| crystal | system | theory | remark | result |
|---|---|---|---|---|
| low-density amorphous structure of InGaZnO4 at 5.53 grams per cubic centimetre | Ga atom (bonded to 4 O; 2.80 Å from the defect) at an O vacancy holding one H (charge +1; as H on metal; the missing O was bonded to 1 In, 1 Ga and 1 Zn; nearest metals Ga at 1.7 Å, Zn at 2.0 Å, In at 2.3 Å, Ga at 2.8 Å and Ga at 3.3 Å) | HSE06 on r²SCAN geometries | such values missed their lab check; a learned potential made the glass; includes a lasting rearrangement of the glass | gallium-71 quadrupolar coupling C_Q 16.9 MHz |
| amorphous In-Ga mixed oxide with a molar In-to-Ga ratio of 1:5 | Ga atom (bonded to 4 O; 3.93 Å from the defect) at an O vacancy (charge 0; the missing O was bonded to 1 In and 2 Ga; nearest metals In at 1.5 Å, Ga at 1.8 Å, Ga at 2.5 Å, Ga at 3.4 Å and Ga at 3.7 Å) | r2SCAN | such values missed their lab check; a learned potential made the glass; the sign means little, as η is near 1 | gallium-71 quadrupolar coupling C_Q -26.7 MHz; η (EFG) 0.92 |
| amorphous In-Ga-Zn oxide (In:Ga:Zn = 1:1:4) | Ga atom (bonded to 4 O; 3.27 Å from the defect) at an O vacancy holding two H (charge +2; as one H on metal and a hydroxyl; the missing O was bonded to 1 Ga and 2 Zn; nearest metals Ga at 1.8 Å, Zn at 1.9 Å, Zn at 2.9 Å, Ga at 3.3 Å and Zn at 3.4 Å) | r2SCAN | such values missed their lab check; a learned potential made the glass | gallium-71 quadrupolar coupling C_Q -8.5 MHz; η (EFG) 0.72 |
| amorphous In-Ga-Zn oxide (In:Ga:Zn = 2:3:1) | Ga atom (bonded to 4 O at 1.80 to 1.89 Å) (the lower in coupling of 2 such), defect-free, quenched sample 1 | r²SCAN with semicore states | such values missed their lab check; a learned potential made the glass | gallium-71 quadrupolar coupling C_Q 15.8 MHz |